compound & symmetry & functional & result \\
\hline
ThHTeI & No. 160 & r2SCAN+rVV10 & EFG V$_{zz}$ (Th) 13.2 ×10²¹ V/m²; Th quadrupolar asymmetry parameter η$_{Q}$ 0.00; magnitude of e²qQ/h at the Th site 994 MHz; highest ν$_{NQR}$(Th) 298 MHz; EFG V$_{zz}$ (H) -0.41 ×10²¹ V/m²; H quadrupolar asymmetry parameter η$_{Q}$ 0.00 \\
Ta$_{2}$VF$_{12}$ & No. 2 & r2SCAN+U+rVV10 & EFG V$_{zz}$ (Ta) 5.34 ×10²¹ V/m²; Ta quadrupolar asymmetry parameter η$_{Q}$ 0.39; magnitude of e²qQ/h at the Ta site 410 MHz; highest ν$_{NQR}$(Ta) 86.4 MHz; EFG V$_{zz}$ (V) -0.53 ×10²¹ V/m²; V quadrupolar asymmetry parameter η$_{Q}$ 0.66 \\